First-principles data

amorphous SiO$_2$ surface with OH at an areal density of 4.1 nm⁻², surface O atom (bonded to Si, and to Si of the adsorbate; 0.4 Å below the adsorbate-free surface's top heavy atom) beside the adsorbed product of the step O-H* + SiPh(OMe)3 → O-Si(OMe)3* + C6H6, coverage 0.69 per nm²
functional: r2SCAN ΔSCF on r2SCAN+rVV10 geometries
remark: its lab check passed, but had no case like this; one small patch, and a learned potential made the glass; the surface is metastable, as it has a lower form; the product may have lower forms
core-level O 1s binding energy (from the vacuum level of the adsorbate-free surface, calibrated to one measured line): 538.18 eV
core-level O 1s binding-energy shift (relative to the substrate's own line): -0.03 eV
initial-state part of the O 1s shift (relative to the substrate's own line): -0.17 eV
final-state (screening) part of the O 1s shift (relative to the substrate's own line): 0.14 eV